Calculated properties

At the PBE level, L21 AlMnRh2 shows a largest atomic magnetic moment of 3.57 Bohr magnetons, a net magnetization of 0.00 T, a magnitude of the spin polarisation of the Fermi-level density of states of 0.0 % and a FM stabilisation energy against the most favourable competing order of -9 meV per magnetic atom.
According to r2SCAN+U, Al3MoO6 [R-3] has a largest atomic magnetic moment of 1.58 Bohr magnetons and a net magnetization of 0.00 T.
According to r2SCAN, MnZn [I4122] has a largest atomic magnetic moment of 3.60 Bohr magnetons, a net magnetization of 0.00 T, a magnitude of the spin polarisation of the Fermi-level density of states of 0.0 % and a FM stabilisation energy against the most favourable competing order of -92.5 meV per magnetic atom. Measurements on Mn0.50Zn0.50 (alloy, β1, CsCl type, Pm-3m) find an ordered moment of 3.4 μB (for Mn, canted, total Mn moment, neutron diffraction).
According to r2SCAN+U, VCrO3F [Amm2] has a largest atomic magnetic moment of 2.39 Bohr magnetons, a net magnetization of 0.75 T and a FM stabilisation energy against the most favourable competing order of 18 meV per magnetic atom.